First-principles data

DFT-LDA run on tetragonal Zn3Se2Te in I-4m2, Bi dopant on a Se site (Bi_Se), sublattice concentration 1/10 (remark: doubtful) finished: net spin moment of the cell = 0.325 μB, largest spin moment on one atom = 0.142 μB
r2SCAN meta-GGA run on akimotoite (MgSiO3) in R-3, Cr substituting for Mg, 1 in 8 finished: net spin moment of the cell = 4 μB, largest spin moment on one atom = 3.337 μB
vdW-DF-cx run on hexagonal La3CuSiS7 in P6_3, Bi dopant on a Si site (Bi_Si), sublattice concentration 1/4 finished: net spin moment of the cell = 0.959 μB, largest spin moment on one atom = 0.178 μB
r2SCAN meta-GGA run on Ca2MnI6, S dopant on an I site (S_I) in a sheet, sublattice concentration 1/24 finished: net spin moment of the cell = 19 μB, largest spin moment on one atom = 4.661 μB
TM run on orthorhombic PbVO3Cl in Pnma, neutral native Pb interstitial (Pb_i), cell size N_atoms = 48 finished: net spin moment of the cell = 2 μB, largest spin moment on one atom = 0.851 μB
r2SCAN+D3(BJ) run on cubic Ca6Sn2O in Fm-3m, neutral missing Sn atom (V_Sn), cell size N_atoms = 36 (remark: doubtful: the moment doesn't fit the electron count, so bands are partly filled on this k-mesh) finished: net spin moment of the cell = 1.5 μB, largest spin moment on one atom = 0.021 μB
DFT-LDA run on orthorhombic KTaO3 in Cmmm, neutral missing O atom (V_O) (site 2 of 3), cell size N_atoms = 40 (remark: doubtful: the moment doesn't fit the electron count, so bands are partly filled on this k-mesh) finished: net spin moment of the cell = 1.08 μB, largest spin moment on one atom = 0.122 μB
GAM run on BeLa3CrS7 in P63, neutral S vacancy (site 1 of 3), 24-atom cell (remark: not the ground state) finished: net spin moment of the cell = 8 μB, largest spin moment on one atom = 3.660 μB
BLYP run on SrB2PtO6 in R-3, Zn incorporated on the B sublattice, 1 in 8 finished: net spin moment of the cell = 1 μB, largest spin moment on one atom = 0.174 μB
DFT-LDA run on tetragonal MgGa2SiN4 in I-42m, Cd dopant on a Ga site (Cd_Ga), sublattice concentration 1/10 finished: net spin moment of the cell = 1 μB, largest spin moment on one atom = 0.101 μB
EV93 run on monoclinic HfTi2VO8 in Cm, S dopant on an O site (S_O) (site 2 of 8), sublattice concentration 1/32 finished: net spin moment of the cell = 4.002 μB, largest spin moment on one atom = 0.992 μB
optB88-vdW run on AuOCl in R-3, P substituting for O, 1 in 12 finished: net spin moment of the cell = 0.999 μB, largest spin moment on one atom = 0.218 μB